{"formula": "CaF2", "sg": "Fm-3m", "case": "O–F defect pair (O_F–F_i), trigonal C_3v center, charge q = 0", "xc": "PBEsol at r2SCAN's lattice", "remark": "the ground state's spin is unsure; the defect has a further local mode, which wasn't calculated", "O–F bond length at the defect [Å]": 1.472}